First-principles data

DFT-r2SCAN predicts that $\mathrm{V_{Na}}^{×}$ in a sheet of NaTaOCl$_4$ (cell size N$_{atoms}$ = 28) has a computed widest band gap in the vicinity of the Fermi level of 3.197 eV and a computed HOMO-LUMO gap of 0.000 eV.

r2SCAN+rVV10 gives $\mathrm{Ca_{Ba}}$ (site 2 of 2) in Ba$_3$ZrFe$_2$O$_9$ (P$\bar{3}$m1) (substitution level 1/9) (remark: doubtful: the cells may differ in a second way, such as a distortion that only some of them made, so their differences needn't come from the stated change) a substitutional energy of 0.34 eV.

HSE06+D3(BJ) predicts that a two-dimensional crystal of ordered W$_{0.6}$Mo$_{0.4}$S$_2$ (Cm) (number of layers: 1) has an electron affinity of 4.01 eV.

DFT-r2SCAN gives $\mathrm{Ag_{Mn}}$ (next to 4 Co and 4 Mn) in Mn$_2$CoAl (F$\bar{4}$3m) (substitution level 1/16) (remark: doubtful: the run may have ended in a false, metastable or unconverged electronic or spin state) a substitutional energy of 1.39 eV.

DFT-r2SCAN predicts that $\mathrm{Ge_{Al}}$ in Cr$_4$AlB$_6$ (Cmmm) (substitution level 1/4) has a lattice parameter a of 2.936 Å, a b-axis length of 21.19 Å, a unit-cell parameter c of 2.913 Å, an avg. dopant–NN distance (2 neighbors) of 2.249 Å and a volume change per atom of -0.198 %.

r2SCAN+rVV10 gives the (100) surface plane of Rb$_2$MgCl$_2$I$_2$ (I4/mmm) (10.2 Å slab) an electron affinity of 1.67 eV.

DFT-r2SCAN gives the (001) surface of MgCd4O5 (I4/mmm) (11.5 Å film) an electron affinity of 4.27 eV.

optB88-vdW predicts that Zr$_2$Nb (P4/nmm) has a computed E$_g$ of 0.00 eV.

DFT-r2SCAN predicts that $\mathrm{Zn_{Al}}$ (next to 1 C and 3 N) in Al$_6$C$_3$N$_2$ (R$\bar{3}$m) (substitution level 1/24) has a lattice parameter a of 3.260 Å, a unit-cell parameter c of 40.37 Å, an avg. dopant–NN distance (4 neighbors) of 2.093 Å and a volume change per atom of 0.497 %.

DFT-PBEsol gives $\mathrm{Ga_{Ni}}$ (next to 4 Ni, 4 Pd and 4 Pt) in FePtPd$_2$Ni$_4$ (Pmmm) (substitution level 1/16) a substitutional energy of -1.35 eV.

DFT-HSE06 predicts that $\mathrm{Sc_{Zr}}$ in rocksalt ZrC (substitution level 1/16) (remark: doubtful: it includes the strain energy of another functional's geometry) has a substitutional energy of 1.22 eV.

DFT-r2SCAN gives the (110) surface plane of ordered Zr$_{2.5}$Ti$_{0.5}$Zn$_2$ (P4/mmm) (6.9 Å slab) an E$_{surf}$ of 1.75 J m⁻².

PBEsol+SOC predicts that the (110) surface plane of CoNi$_3$ (P4/mmm) (3.5 Å slab) has an E$_{surf}$ of 2.66 J m⁻².

HISS predicts that $\mathrm{Al_{Si}}$ (next to 3 Ge, 3 Mo, 2 Si and 2 Ta) in TaMo$_3$Ge$_4$Si$_4$ (Pm) (substitution level 1/8) has a N(E) within ~0.4 eV of E$_F$ of 0.189 states/eV per atom.

mBEEF gives the (100) surface of HfMn4As2 (P42/mnm) (10.4 Å film) a magnetic moment per atom of 1.50 μ_B/atom.

DFT-HSE06 predicts that the (001) surface plane of BiInO$_3$ (Pnma) (8.4 Å slab) has a computed E$_g$^dir of 3.609 eV.

DFT (LDA) gives ScNi6P4 (P-6m2) a N(E) within ~0.4 eV of E$_F$ of 0.540 states/eV per atom.

DFT-HSE06 gives $\mathrm{P_{N}}$ (6-fold site) in CaTiN$_2$ (Pmmn) (substitution level 1/16) a computed widest band gap in the vicinity of the Fermi level of 1.627 eV and a computed HOMO-LUMO gap of 1.627 eV.

HSE06+D3 predicts that a sheet of Ga2S3 (Cmc21) (1 layer) has an electron affinity of 4.27 eV.

PBEsol+DMFT gives a two-dimensional crystal of ZrVTe$_4$ (P2/m) (number of layers: 1) a largest persistent d-electron local moment in the paramagnet of 1.657 Bohr magnetons, a maximum instantaneous local moment of a d shell of 2.350 Bohr magnetons and a quasiparticle mass renormalisation of 2.562.

DFT-r2SCAN predicts that Lu substituting for La in LaCuO3 (R-3c) (1 in 8) has a lattice parameter a of 5.437 Å, a unit-cell parameter c of 13.30 Å, an avg. dopant–NN distance (9 neighbors) of 2.497 Å and a volume change per atom of -0.511 %.

DFT-HSE06 gives the (010) surface of Ca3Zn4 (Immm) (11.1 Å film) (remark: doubtful: it includes the strain energy of another functional's geometry) an E$_{surf}$ of 0.78 J m⁻².

HSE12 gives a (110)-oriented slab of Mg$_4$ZnGa (thickness ≈ 12 Å, In substituted for the outermost Ga) a vacuum work function of 3.89 eV.

optB86b-vdW gives Tl2O (R-3m) a computed widest band gap in the vicinity of the Fermi level of 0.549 eV and a computed HOMO-LUMO gap of 0.549 eV.

DFT-PBEsol predicts that V$_3$PO$_7$ (R3m) has a VRH shear modulus G of 41.86 GPa, a VRH-averaged elastic modulus E of 115.5 GPa, an elastic modulus C$_{11}$ of 187.4 GPa, an elastic modulus C$_{12}$ of 135.3 GPa, an elastic modulus C$_{13}$ of 143.8 GPa and an elastic modulus C$_{33}$ of 245.1 GPa.

HISS gives $\mathrm{Cr_{Mo}}$ (site 1 of 2) in ordered NbW$_{0.25}$Mo$_{0.75}$ (P4/mmm) (substitution level 1/12) a N(E) within ~0.4 eV of E$_F$ of 0.647 states/eV per atom.

PBEsol+DMFT predicts that In substituting for Pt (site 3 of 3) in TiPt3SSe7 (Cm) (1 in 6) has a largest persistent d-electron local moment in the paramagnet of 0.061 Bohr magnetons and a maximum instantaneous local moment of a d shell of 1.465 Bohr magnetons.

DFT-r2SCAN predicts that $\mathrm{V_{Zr}}^{×}$ in Zr$_4$MoIr$_3$ (I4/mmm) (cell size N$_{atoms}$ = 32) has an avg. 1NN radial relaxation around the defect (+ outward, − inward) of 0.026 Å and a maximum host-atom displacement of 0.185 Å.

rMS-RPBEl gives $\mathrm{V_{Ti}}^{×}$ in Ti$_6$NO (R$\bar{3}$) (32-atom host supercell, chemical potentials taken from the elemental phases) (remark: doubtful: it includes the strain energy of another functional's geometry) a defect formation energy of 3.14 eV.

PET-OMAD-S (machine-learned potential) predicts that $\mathrm{Al_{In}}$ (next to 2 As, 1 P and 1 Sb) in ordered InP$_{0.125}$As$_{0.75}$Sb$_{0.125}$ (Fmm2) (substitution level 1/16) has a substitutional energy of -0.39 eV.

DFT (LDA) predicts that the (110) surface plane of Y$_5$Bi$_4$S (I4/m) (13.6 Å slab) (remark: doubtful) has a N(E) within ~0.2 eV of E$_F$ of 0.281 states/eV per atom.

DFT-PBEsol gives Y3ZrAs4 (Cmmm) a N(E) within ~0.4 eV of E$_F$ of 0.263 states/eV per atom.